DFT results

- La3Al11 (Immm): isotropic Eliashberg theory in r²SCAN Tc from the isotropic Eliashberg equations using r2SCAN with any SOC correction applied 0.0 K
- GeLa4S3 (I4/mmm): isotropic Eliashberg theory in r²SCAN Tc from the isotropic Eliashberg equations using r2SCAN with any SOC correction applied 0.0 K
- Hf2Nb2C3 (R-3m), spin-orbit: if heavy: Eliashberg theory (on r²SCAN's linear response, with PBEsol's spin-orbit correction) Tc from the isotropic Eliashberg equations using r2SCAN with any SOC correction applied 0.0 K, superconducting transition temperature from anisotropic Eliashberg theory in r2SCAN, including any correction for spin-orbit coupling 0.0 K, dimensionless e-ph coupling constant 0.32, logarithmic moment ω_log of the Eliashberg spectral function at the r2SCAN level, after any spin-orbit correction 33.2 meV, r2SCAN electronic specific heat coefficient γ, including any spin-orbit correction 5.18 mJ/(mol K²), λ × mean-squared phonon energy from r2SCAN (SOC correction included, if any) 729 meV²
- Nb4CoSi (P4/mcc): isotropic Eliashberg theory in r²SCAN Tc from the isotropic Eliashberg equations using r2SCAN with any SOC correction applied 6.2 K
- scandium zirconium nitride ScZrN2 (P4/mmm): isotropic Eliashberg theory in r²SCAN Tc from the isotropic Eliashberg equations using r2SCAN with any SOC correction applied 1.0 K
- scandium magnesium oxide Sc2MgO (P63/mmc), spin-orbit: if heavy: isotropic Eliashberg theory in r²SCAN Tc from the isotropic Eliashberg equations using r2SCAN with any SOC correction applied 0.0 K
- In3S2 (R-3m), spin-orbit: if heavy: isotropic Eliashberg theory in r²SCAN Tc from the isotropic Eliashberg equations using r2SCAN with any SOC correction applied 1.0 K
- praseodymium silver silicide PrAg2Si2 (I4/mmm): isotropic Eliashberg theory in r²SCAN Tc from the isotropic Eliashberg equations using r2SCAN with any SOC correction applied 0.0 K
- Y3As2Se (Immm): isotropic Eliashberg theory in r²SCAN Tc from the isotropic Eliashberg equations using r2SCAN with any SOC correction applied 0.0 K
- copper sulfide Cu5S4 (I-42m): isotropic Eliashberg theory in r²SCAN Tc from the isotropic Eliashberg equations using r2SCAN with any SOC correction applied 0.0 K
- As3In4S (I-42m): isotropic Eliashberg theory in r²SCAN Tc from the isotropic Eliashberg equations using r2SCAN with any SOC correction applied 0.4 K
- scandium sulfide Sc5S6 (C2/m): isotropic Eliashberg theory in r²SCAN Tc from the isotropic Eliashberg equations using r2SCAN with any SOC correction applied 0.3 K
- Sc2Cu5Ga3 intermetallic (R-3m), spin-orbit: if heavy: isotropic Eliashberg theory in r²SCAN Tc from the isotropic Eliashberg equations using r2SCAN with any SOC correction applied 0.4 K
- La5Zn2O2 (Ima2): isotropic Eliashberg theory in r²SCAN Tc from the isotropic Eliashberg equations using r2SCAN with any SOC correction applied 0.7 K
- zirconium boride ZrB (R-3m): isotropic Eliashberg theory in r²SCAN Tc from the isotropic Eliashberg equations using r2SCAN with any SOC correction applied 0.0 K
- Cu2Ag7 (I4/mmm): isotropic Eliashberg theory in r²SCAN Tc from the isotropic Eliashberg equations using r2SCAN with any SOC correction applied 0.0 K
- cubic Laves phase Al2La: isotropic Eliashberg theory in r²SCAN Tc from the isotropic Eliashberg equations using r2SCAN with any SOC correction applied 3.1 K
- yttrium zirconium nitride YZr3N4 (R-3m), spin-orbit: if heavy: isotropic Eliashberg theory in r²SCAN Tc from the isotropic Eliashberg equations using r2SCAN with any SOC correction applied 8.4 K
- Ti2Ge3Si (C2221): isotropic Eliashberg theory in r²SCAN Tc from the isotropic Eliashberg equations using r2SCAN with any SOC correction applied 0.0 K
- Ag4Ga intermetallic (I4/m): isotropic Eliashberg theory in r²SCAN Tc from the isotropic Eliashberg equations using r2SCAN with any SOC correction applied 0.2 K
- SbSe7Sn4 (P-3m1), spin-orbit: if heavy: Eliashberg theory (on r²SCAN's linear response, with PBEsol's spin-orbit correction) Tc from the isotropic Eliashberg equations using r2SCAN with any SOC correction applied 8.2 K, superconducting transition temperature from anisotropic Eliashberg theory in r2SCAN, including any correction for spin-orbit coupling 8.7 K, dimensionless e-ph coupling constant 1.58, ωln 6.0 meV, r2SCAN electronic specific heat coefficient γ, including any spin-orbit correction 42.21 mJ/(mol K²), r2SCAN London penetration depth λL in the clean limit, including any SOC correction 157 nm
- vanadium aluminum carbide V3Al2C (P4132): isotropic Eliashberg theory in r²SCAN Tc from the isotropic Eliashberg equations using r2SCAN with any SOC correction applied 0.4 K
- zirconium niobium carbide ZrNb2C2 (R-3m), spin-orbit: if heavy: isotropic Eliashberg theory in r²SCAN Tc from the isotropic Eliashberg equations using r2SCAN with any SOC correction applied 0.0 K
- CaTi2Rh3 intermetallic (P4/mmm): isotropic Eliashberg theory in r²SCAN Tc from the isotropic Eliashberg equations using r2SCAN with any SOC correction applied 0.0 K
- MgZr2Ga2 intermetallic (P4/mbm): isotropic Eliashberg theory in r²SCAN Tc from the isotropic Eliashberg equations using r2SCAN with any SOC correction applied 0.0 K
- Sc2Mg3Ni2 (Cmmm): isotropic Eliashberg theory in r²SCAN Tc from the isotropic Eliashberg equations using r2SCAN with any SOC correction applied 0.0 K
- rock-salt NZr: isotropic Eliashberg theory in r²SCAN Tc from the isotropic Eliashberg equations using r2SCAN with any SOC correction applied 13.6 K
- niobium gallium boride Nb4GaB (Cmcm), spin-orbit: if heavy: isotropic Eliashberg theory in r²SCAN Tc from the isotropic Eliashberg equations using r2SCAN with any SOC correction applied 0.8 K
- NiAl3 intermetallic (Pnma): isotropic Eliashberg theory in r²SCAN Tc from the isotropic Eliashberg equations using r2SCAN with any SOC correction applied 0.0 K
- TiNi3Al2 (P-3m1): isotropic Eliashberg theory in r²SCAN Tc from the isotropic Eliashberg equations using r2SCAN with any SOC correction applied 0.5 K
- La3As2Cl (Immm): isotropic Eliashberg theory in r²SCAN Tc from the isotropic Eliashberg equations using r2SCAN with any SOC correction applied 0.0 K
- SrLaIr intermetallic (Pnma), spin-orbit: if heavy: Eliashberg theory (on r²SCAN's linear response, with PBEsol's spin-orbit correction) Tc from the isotropic Eliashberg equations using r2SCAN with any SOC correction applied 0.0 K, superconducting transition temperature from anisotropic Eliashberg theory in r2SCAN, including any correction for spin-orbit coupling 0.0 K, dimensionless e-ph coupling constant 0.368, ωln 7.0 meV, r2SCAN electronic specific heat coefficient γ, including any spin-orbit correction 4.40 mJ/(mol K²), λ × mean-squared phonon energy from r2SCAN (SOC correction included, if any) 30 meV²